DFT results

At the RPBE ΔSCF on r2SCAN+rVV10 geometries level, a surface Rh atom (bonded to 9 Rh, and to C and Ga of the adsorbate; 0.2 Å above the adsorbate-free surface's top heavy atom) beside reacted GaMe3 (split into CH3Ga (on Rh) and 2 × CH3 (on Rh)) on pristine Rh(111) (1.01 nm⁻² coverage) (remark: its lab check passed, but had no case like this; other products may be lower) shows a Rh 3d5/2 core-level binding energy (CLBE, Fermi-level reference, aligned to one measured peak) of 307.09 eV and a Rh 3d5/2 chemical shift referenced to the substrate's own Rh 3d5/2 line of -0.13 eV.